Computed values

formula; space group; system; theory; remark; result
inverse spinel SnCd2O4; Imma; -; DFT-LDA; doubtful: the gap is so narrow that the bands may be crossed or inverted; computed minimum direct band gap 0.094 eV
CaCO3; Pnma; +2% uniaxial strain along [001], other dimensions held; GGA-PBE; -; "strain energy per atom 0.936 meV atom⁻¹; uniaxial stress σ (positive in tension) 1.615 GPa"
Zn2MgS2Se; P3m1; -1.5% biaxial strain in the (0001) plane; LAK; -; "strain energy per atom 4.518 meV atom⁻¹; half-trace of the in-plane stress tensor (compression negative) -2.046 GPa"
HfZr3O8; P-42m; -1% biaxial strain in the (001) plane; GGA-PBEsol; without LO-TO splitting; highest Γ-point phonon frequency 723 cm⁻¹
antifluorite Li2Te; -; -3% uniaxial strain along [001]; GGA-PBEsol; without LO-TO splitting; highest Γ-point phonon frequency 328 cm⁻¹
CdZnO2; P-4m2; -; r2SCANh+SOC; -; computed minimum direct band gap 1.113 eV
PdMnF4; Cmmm; -; GGA-PBEsol; -; largest atomic spin magnetic moment 4.190 Bohr magnetons
GeSi3; P3m1; +1% biaxial strain in the (10-10) plane; GFN1-xTB (tight binding); -; computed Eg 0.31 eV